First-principles data

r2SCAN gives YMgSn (P-62m) a formation energy per atom of -0.61 eV/atom.